Calculated properties

MnAu₄Cd₃ [I4/mmm, no. 139] by WC → density of states N(E) averaged over approximately EF ± 0.2 eV 0.276 states/eV per atom, electron spin polarization in an energy window around EF -4.86 %, largest local magnetic moment (spin contribution) 3.979 Bohr magnetons
Ta₃B₄ [Immm, no. 71], (001) biaxial strain, ε = +2.4% by SCAN+rVV10 → density of states N(E) averaged over approximately EF ± 0.2 eV 0.269 states/eV per atom, ΔE vs. the undeformed cell 22.49 meV/atom, average in-plane stress (tensile positive) 14.21 GPa